Within PBEsol, from the Fermi surface, HfTaPb$_{5}$Te [#129] is found to have an average plasma frequency ω$_{p}$ of 4.76 eV. V2Ni2Al [I4/mmm] was studied in PBE, from the Fermi surface, where its average plasma frequency ω$_{p}$ equals 3.49 eV. Within r2SCAN+rVV10, from the Fermi surface, LuY2IrI3 [P2_1/m, No. 11] is found to have an average plasma frequency ω$_{p}$ of 1.62 eV. Within r2SCAN, from the Fermi surface, D024 TiPt$_{3}$ is found to have an average plasma frequency ω$_{p}$ of 1.55 eV. Y3IrI3 [P2_1/m, No. 11] was studied in r2SCAN+rVV10, from the Fermi surface, where its average plasma frequency ω$_{p}$ equals 1.49 eV. Pt$_{6}$HgIn$_{5}$ [#187] was studied in r2SCAN+rVV10, from the Fermi surface, where its average plasma frequency ω$_{p}$ equals 5.18 eV. Within r2SCAN+rVV10, from the Fermi surface, AcCu$_{2}$Si$_{2}$ [#139] is found to have an average plasma frequency ω$_{p}$ of 5.09 eV. HfTi$_{2}$Sb [#82] was studied in r2SCAN, from the Fermi surface, where its average plasma frequency ω$_{p}$ equals 1.34 eV.